{"formula": "Cd5Zn2S6Se", "sg": "R3m", "case": "-3% uniaxial strain along [0001]", "xc": "r2SCAN", "electron band mass [m0]": 0.16}
{"formula": "ordered La₂PtPdAs₁.₅P₀.₅", "sg": "No. 5", "case": "under biaxial strain of +2% in the (001) plane, other dimensions fixed", "xc": "MACE-MPA-0 (machine-learned potential)", "strain energy [meV atom⁻¹]": 13.81, "direction-averaged in-plane stress σip (positive for tension) [GPa]": 4.638}
{"formula": "ordered Fe₂CoSn₀.₂₅Ge₀.₇₅", "sg": "No. 215", "xc": "PBEsol", "compression modulus [GPa]": 215}
{"formula": "La₄Pb₃", "sg": "No. 148", "xc": "SOGGA", "density of states within about 0.4 eV of the Fermi energy [states/eV per atom]": 0.911}
{"formula": "Sr₃Y₂MoO₉", "sg": "No. 164", "xc": "revTPSS", "remark": "doubtful: it includes the strain energy of another functional's geometry", "formation energy per atom [eV atom⁻¹]": -2.86}
{"formula": "Sc₄VP₅", "sg": "No. 71", "xc": "SevenNet-l3i5 (machine-learned potential)", "lowest zone-centre optic mode frequency (negative when imaginary) [cm⁻¹]": 72.42}
{"formula": "EuZn", "sg": "No. 62", "case": "constrained to the EuAg lattice", "xc": "r2SCAN", "compression modulus [GPa]": 26}
{"formula": "SrAuSn₂", "sg": "No. 63", "xc": "r2SCAN+D3(BJ)", "density of states within about 0.2 eV of the Fermi energy [states/eV per atom]": 0.313}
{"formula": "InGa₅AsSb₅", "sg": "No. 156", "case": "-1.2% [0001] uniaxial strain", "xc": "PET-OMat-S (machine-learned potential)", "atomic volume [Å³/atom]": 29.7}
{"formula": "LaZnGeI", "sg": "No. 166", "xc": "rev-vdW-DF2", "formation energy per atom [eV atom⁻¹]": -0.98}
{"formula": "Ag₄Zn₂TiGeTe₈", "sg": "No. 5", "xc": "LC-ωPBE", "calculated energy band gap [eV]": 5.77}
{"formula": "Sc3In2N5", "sg": "Immm", "xc": "optB88-vdW", "calculated minimum vertical band gap [eV]": 1.089}
{"formula": "ZnGe2O5", "sg": "C2/c", "xc": "rigid-ion Morse (force field)", "atomic volume [Å³/atom]": 11.3}
{"formula": "Cu₂HgGeSe₂Te₂", "sg": "No. 38", "case": "+3.6% [100] uniaxial strain", "xc": "r2SCAN", "atomic volume [Å³/atom]": 26.2}
{"formula": "WV₃O₈", "sg": "No. 10", "case": "+2.4% shear deformation between [010] and [001]", "xc": "PBEsol", "calculated energy band gap [eV]": 0.00}
{"formula": "Fe4Co2SiGe", "sg": "P-4m2", "xc": "r2SCAN", "calculated energy band gap [eV]": 0.00}
{"formula": "BaP₂O₄H₄", "sg": "No. 68", "case": "-0.5% [001] uniaxial strain", "xc": "rev-vdW-DF2", "electron band mass [m0]": 0.74}
{"formula": "CsSrBi", "sg": "No. 129", "case": "under 3 GPa", "xc": "PBEsol", "hole effective mass (harmonic mean over directions) [m0]": 0.632, "isotropic shear modulus μ (Hill approximation) [GPa]": 5.53, "Hill-averaged Young's modulus [GPa]": 15.51, "single-crystal elastic constant C11 [GPa]": 38.45, "single-crystal elastic constant C12 [GPa]": 18.02}
{"formula": "Pb₃Au₂Zn₂P₄", "sg": "No. 164", "case": "+2.4% shear deformation between [112̄0] and [0001]", "xc": "r2SCAN", "average nearest-neighbour interatomic distance [Å]": 2.619, "minimum distance from Pb to its nearest neighbors [Å]": 3.047, "maximum distance from Pb to its first-shell neighbors [Å]": 3.603}
{"formula": "SiH4", "sg": "C2/c", "case": "at 8 GPa", "xc": "HSE06+D3", "remark": "doubtful: two programs disagree under rev-vdW-DF2", "atomic volume [Å³/atom]": 7.8}
{"formula": "C18H10Cl2O2S2", "sg": "P-1", "xc": "rVV10", "hole effective mass (harmonic mean over directions) [m0]": 5.554}
{"formula": "silver(I) dichromate (Ag₂Cr₂O₇)", "sg": "No. 12", "xc": "MS0", "calculated energy band gap [eV]": 0.86}
{"formula": "Ba₂AuO₂I", "sg": "No. 166", "xc": "PBEsol", "isotropic shear modulus μ (Hill approximation) [GPa]": 13.71, "Hill-averaged Young's modulus [GPa]": 37.18, "single-crystal elastic constant C11 [GPa]": 67.05, "single-crystal elastic constant C12 [GPa]": 38.01, "single-crystal elastic constant C13 [GPa]": 28.22}
{"formula": "HfWO₅", "sg": "No. 12", "case": "+1% [001] uniaxial strain", "xc": "PET-OMAD-S (machine-learned potential)", "atomic volume [Å³/atom]": 14.0}